Within LAK, Mg3FeO4 (No. 221) (remark: doubtful: it includes the strain energy of another functional's geometry) is found to have a heat of formation of -2.6 eV per atom. the NiCu5(10-10) surface (No. 164) (6.5 Å film) was studied in HSE06 (remark: doubtful), where its WF equals 4.3 eV. A Na dopant on a Sn site (Na_Sn) in Ca2SnO4 (No. 55) (1 in 4) was studied in PBEsol, where its ΔE_sub equals 6.9 eV. Within PBEsol, a Cd dopant on a Tl site (Cd_Tl) in BaTlAs (No. 156) (1 in 9) is found to have a ΔE_sub of 0.4 eV. Within PBEsol, a (001)-oriented film of Co5Ni2 (about 11 Å thick ({210} on the underlying cubic axes), with Cu for the outermost Co) is found to have a magnetic moment per atom of 1.1 μB per atom. Within WC, a neutral vacancy on the O sublattice (V_O) (next to 1 P) in stillwellite-type SrBPO5 (24-atom cell, from the pure elements) (remark: doubtful: it includes the strain energy of another functional's geometry) is found to have a formation energy of 4.2 eV. Within r²SCAN+SOC, the ordered InP0.8As0.2(11-20) surface (No. 166) (7.7 Å film) (remark: doubtful: it includes the strain energy of another functional's geometry) is found to have a surface energy γ of 0.6 J m-2. Within LDA, Mg3ZnN (No. 221) is found to have a N(E) within ~0.4 eV of E_F of 0.301 states/eV per atom. the ZrRh8Sb2(001) surface (No. 71) (6.1 Å film) was studied in HSE06, where its WF equals 4.8 eV. Within PET-OMAD-S+D3(BJ) (machine-learned potential), the CsCu2Cl2I(100) surface (No. 11) (7.1 Å film) is found to have a surface energy γ of 0.3 J m-2. Nb5Fe (C2/m) was studied in r2SCAN, where its cell volume per atom equals 17 A^3/atom. Within vdW-DF-cx, the ordered Mg0.2Cd0.8Se(010) surface (No. 8) (6.4 Å film) is found to have an IP of 5.7 eV. Within vdW-DF-cx, BaFe2Se4 (No. 87) (remark: not the ground state; doubtful) is found to have a calculated energy band gap of 0.0 eV. Within PBEsol, Ta2WTiC4 (No. 119) is found to have a compression modulus of 340 GPa. A Zn dopant on an Al site (Zn_Al) (next to 4 N) in Al3N2As (No. 186) (1 in 24) was studied in r²SCAN+SOC (remark: doubtful: it includes the strain energy of another functional's geometry), where its ΔE_sub equals 0.6 eV. Zr4TiPt (No. 38) was studied in r2SCAN, where its cell volume per atom equals 20 A^3/atom.